[r²SCAN] Sm3Tl5 (space group Cmcm, no. 63), (111) facet, outermost layer Sm, subsurface Sm and 2 Tl: mean of the two principal surface stresses (tension positive) = 1.4 N/m
[r²SCAN] Zr3WN6 (space group Cmc21, no. 36), (110) facet, outermost layer N, subsurface ZrN: mean of the two principal surface stresses (tension positive) = 1.2 N/m
[r²SCAN] Y3Ir2PdIn2Sn (space group Amm2, no. 38), (010) facet, outermost layer half a plane of YPdSn, subsurface In: mean of the two principal surface stresses (tension positive) = 1.2 N/m
[r²SCAN] corundum-type Ti2O3 (space group R-3c), (10-11) surface, ending in O over Ti, O and Ti: mean of the two principal surface stresses (tension positive) = 0.0 N/m
[r²SCAN] CaLaBiFeO6 (space group Pc, no. 7), (010) facet, outermost layer O, subsurface O and CaO: mean of the two principal surface stresses (tension positive) = 0.9 N/m
[r²SCAN] G-phase MnAl12, (110) facet, outermost layer Al, subsurface 2 Al: mean of the two principal surface stresses (tension positive) = 1.1 N/m
[r²SCAN] Pt2ZrIn (space group Fm-3m, no. 225), (111) facet, outermost layer half a plane of In, subsurface Pt: mean of the two principal surface stresses (tension positive) = 2.1 N/m
[r²SCAN+rVV10] GeAs4Se7 (space group P-3m1), (10-14) surface, ending in Se over Se and GeAs4Se3: mean of the two principal surface stresses (tension positive) = -0.1 N/m
[r²SCAN+rVV10] OsBr4 (space group Pbca, no. 61), (010) facet, outermost layer Br, subsurface Br and Os: mean of the two principal surface stresses (tension positive) = 0.0 N/m
[r²SCAN] L12 Ni3Ge (space group Pm-3m), (111) surface, ending in Ni3Ge over Ni3Ge: mean of the two principal surface stresses (tension positive) = 3.4 N/m
[r²SCAN] La2ZrS5 (space group Pnma, no. 62), (100) facet, outermost layer S, subsurface S and 2 La: mean of the two principal surface stresses (tension positive) = 0.0 N/m
[r²SCAN] La3Ta2N5Se2 (space group I4/mmm, no. 139), (110) facet, outermost layer half a plane of N, subsurface La3Ta2NSe2: mean of the two principal surface stresses (tension positive) = -0.1 N/m